Simulation summary

| formula | symmetry | case | functional | mean atomic volume [Å3/atom] |
|---|---|---|---|---|
| orthorhombic Al$_{2}$PNbO$_{8}$ | Cmmm | - | DFT-r2SCAN | 9.1 |
| tetragonal ordered Cd$_{0.5}$Hg$_{0.5}$S | P-4m2 | under 8 GPa | DFT-r2SCAN | 23.1 |
| rhombohedral ordered CdS$_{0.4}$Se$_{0.6}$ | R3m | (0001) plane strained biaxially by +1% | DFT-PBEsol | 27.0 |
| rhombohedral LiFePb$_{2}$O$_{6}$ | R3 | - | optPBE-vdW | 12.0 |
| orthorhombic Al$_{3}$B$_{2}$As$_{5}$ | Imm2 | - | PET-MAD-S 1.6 (machine-learned potential) | 19.0 |
| In2AlAsSb2 | P3m1 | -1% biaxial strain in the (0001) plane | DFT-r2SCAN | 30.5 |
| spinel CdAl$_{2}$O$_{4}$ | - | - | PBEsol+D4 | 10.4 |
| monoclinic CdSb$_{2}$S$_{4}$ | C2/m | - | r2SCAN+D3(BJ) | 24.5 |
| orthorhombic Mg$_{3}$Ir$_{2}$Cu | Cmmm | - | DFT-PBEsol | 14.7 |
| tetragonal CsK$_{2}$TeH | P4/mmm | - | DFT (LDA) | 31.2 |
| Mg2Nb2Se7 | C2/m | - | DFT-HSE06 | 28.6 |
| ScCu4Cd | F-43m | - | DFT (LDA) | 13.5 |